First-principles data

1. ordered ZnSe0.5Te0.5 in P3m1, +1% biaxial strain in the (0001) plane: Stillinger-Weber (force field) atomic volume 25.9 Å^3/atom